Simulation summary

1. RhCo2Ni (Pmm2), -0.75% biaxial strain in the (001) plane: LDA magnetic moment per atom 1.09 μB/atom
2. Sr2UNiO6 (Fm-3m): r2SCAN magnetic moment per atom 0.20 μB/atom
3. MnFe3Al2 (P-3m1): r2SCAN magnetic moment per atom 1.64 μB/atom
4. PuRh₂Si₂ (No. 139), +3% biaxial strain in the (100) plane, other dimensions held: r2SCAN (remark: not the ground state) magnetic moment per atom 1.11 μB/atom